Calculated properties

Calculations on Pd2RhS2 (space group Ibam) with r²SCAN yield a unscreened plasma energy of free electrons of 3.29 eV, a least unscreened plasma energy over polarisations of 3.16 eV, a lowest plasmon of 20.22 eV, a sunlight absorbed by an opaque piece of 44 %, a daylight through a 10 nm film of 21 % and a width of hyperbolic range of 0.00 eV.

With r²SCAN, we obtain for V3C2As (space group P63/mmc) a unscreened plasma energy of free electrons of 4.36 eV, a least unscreened plasma energy over polarisations of 3.99 eV, a lowest plasmon of 23.35 eV, a plasmonic quality −ε1/ε2 at 633 nm of 0.49, a sunlight absorbed by an opaque piece of 39 % and a daylight through a 10 nm film of 33 %.